Simulation summary

HSE06 predicts that a substitutional As impurity at the S site (AsS) (site 1 of 2) in HgZnS₂ (space group Pna2₁) (1 out of 16) (remark: doubtful: it includes the strain energy of another functional's geometry) has a ΔE_sub of 2.46 eV.

HSEsol gives Sc2MoAl3 (space group R-3m) a near-Fermi-level density of states (DOS, window half-width ≈ 0.4 eV) of 0.530 states/eV per atom.